[DFT-LDA] SmPt2Ge (space group Pnma), (201) surface: vacuum work function = 4.25 eV
[r2SCAN meta-GGA] Th2Ge2SiTe (space group Ama2): enthalpy of formation = -0.86 eV/atom
[r2SCAN+U] Mg5VO6 (space group C2/m): bulk modulus = 170 GPa
[r2SCAN+rVV10] Cs2HgSiTe4 (space group P-1): bulk modulus = 12 GPa
[r2SCAN+rVV10] Cs2NH2 (space group C2), (11-2) surface: E_surf = 0.13 J m-2
[r2SCAN meta-GGA] InMo(PO4)3 (space group R-3): bulk modulus = 52 GPa
[r2SCAN meta-GGA] LuV6S8 (space group P2/m): bulk modulus = 81 GPa
[r2SCAN meta-GGA] K6Li4Ba5Mg5H30 (space group P1): enthalpy of formation = -0.47 eV/atom
[r2SCAN meta-GGA] CuSbF6 (space group Fm-3m): magnetization M = 0.00 μ_B/atom
[HSE06 hybrid DFT] yttrium oxyorthogermanate (space group C2/c): calculated smallest valence-to-conduction band separation at the same k-point = 5.80 eV, ρ_calc = 4.60 g/cm³, decomposition energy (negative if stable) = -12 meV per atom [experimental value: Y2GeO5 (phase not stated): density = 4.83 g/cm³]
[r2SCAN meta-GGA] Sr2Pt6Si (space group R-3m), (0001)-oriented surface: vacuum work function = 4.89 eV
[r2SCAN+rVV10] Ga7Se10 (space group R32): atomic volume = 25.1 Å^3/atom
[r2SCAN meta-GGA] Ti2RuIr (space group P4/mmm): G = 96 GPa, tensile modulus = 254 GPa
[r2SCAN meta-GGA] Sr23SiO24 (space group Cm), (100)-oriented surface (remark: may be polar): E_surf = 0.62 J m-2
[r2SCAN+U] TlV15F48 (space group P-1): ρ_calc = 3.86 g/cm³, decomposition energy (negative if stable) = 18 meV per atom
[r2SCAN meta-GGA] CuAlMo2O8 (space group P-1): G = 10 GPa, tensile modulus = 21 GPa
[r2SCAN+U] cesium ferrate (space group Pnma): atomic volume = 21.0 Å^3/atom
[HSE06 hybrid DFT] InNbO3 (space group R-3): calculated smallest valence-to-conduction band separation at the same k-point = 2.05 eV, calculated band-gap energy (incl. SOC) = 1.53 eV
[r2SCAN meta-GGA] HfPSe (space group P4/nmm): ρ_calc = 7.95 g/cm³, decomposition energy (negative if stable) = 90 meV per atom, cohesive energy of the solid = 5.29 eV/atom, DOS at EF = 0.24 per eV per atom
[r2SCAN meta-GGA] Pt3Ag2 (space group Cmcm): atomic volume = 16.0 Å^3/atom
[r2SCAN meta-GGA] Na3CuNb2Sb2O12 (space group P-1), (001)-oriented surface: Cl adsorption energy with the functional used in this calculation = 0.10 eV
[r2SCAN meta-GGA] Bi8GeV7O32 (space group P1): magnetization M = 0.00 μ_B/atom
[r2SCAN meta-GGA] Y6Nb21C26 (space group Fm-3m), hydrogen interstitial defect (H_i): binding energy Eb of one inserted H atom = 1.19 eV, ΔV_rel(H_i) = 0.4 Å3, M_tot(host cell + one H atom) − M_tot(host cell) = 0.00 μ_B
[r2SCAN meta-GGA] Fe6GeSb3 (space group R3m): enthalpy of formation = 0.07 eV/atom
[r2SCAN meta-GGA] Nb4N5 (space group P-6m2): bulk modulus = 316 GPa
[r2SCAN+rVV10] GaTaW11Se6S18 (space group P63/mcm): atomic volume = 20.1 Å^3/atom
[HSE06 hybrid DFT] KLiGe4Si2P6 (space group Pm): calculated band gap = 2.03 eV
[r2SCAN meta-GGA] KTh2Te3 (space group P-3m1), (0001)-oriented surface: vacuum work function = 1.33 eV
[r2SCAN meta-GGA] Tm3Sc2Ru2 (space group C2/c), (111)-oriented surface: vacuum work function = 2.84 eV
[r2SCAN+rVV10] Ag2HgSnSe3S (space group Cm): atomic volume = 26.6 Å^3/atom
[r2SCAN meta-GGA] MgMnW3N5 (space group P63mc): enthalpy of formation = -0.71 eV/atom
[r2SCAN meta-GGA] RbSr4BiCu2O8 (space group P-1): maximum local moment m_max = 0.45 μ_B, magnetisation μ0M = 0.00 T, ferromagnetic stabilization energy relative to the lowest competing magnetic order = -60 meV per magnetic atom